Calculated properties

- Cs2PdF3Cl in Amm2: PBEsol formation energy -2.0 eV/atom
- Sc$_{4}$Zr$_{2}$ZnGaC$_{2}$ in I4/mmm: HSE03 mean atomic volume 18 Å3/atom